DFT results

[DFT-r2SCAN] O8Sn3Ti (Pmm2, No. 25), no spin: calculated bandgap energy = 2.40 eV
[DFT-PBEsol] zinc-blende magnesium selenide: calculated bandgap energy = 2.52 eV; vs lab value: band gap = 4.0 eV (zincblende)